DFT results

When Cr-substituted AlN in the layered hexagonal phase, kept flat, with Cr at 8.33% cation-site occupancy (stress-free, one quasi-random Al44Cr4N48 cell) is calculated with HSE06 on r2SCAN+rVV10 geometries (remark: this method missed its lab check), the calculated bandgap (counting any defect levels) is 2.43 eV.
We ran transition-state theory on rev-vdW-DF2//r2SCAN+rVV10 (no better than guessing on published processes) on the initial uptake of tetrakis(dimethylamido)hafnium after the inhibitor butanal (100 Pa; a layer with a one-molecule gap in each cell wherever it stays) on bare W(110) versus amorphous Si3N4 with 4.3 NH2 and 4.3 NH per nm² (precursor at 10 Pa) (remark: this method missed its lab check on sticking probabilities; first steps on ideal surfaces, not a film's selectivity; one patch of a glass that a learned potential made; the slab has a lower form; this approach missed its lab check on selectivity; uptake on W(110) may be too high) and found that its lg of the substrate-to-substrate uptake rate ratio, W(110) divided by Si3N4, T = 150 °C is -3.7, its lg of the substrate-to-substrate uptake rate ratio, W(110) divided by Si3N4, T = 250 °C is -3.0 and its lg of the substrate-to-substrate uptake rate ratio, W(110) divided by Si3N4, T = 350 °C is -2.5.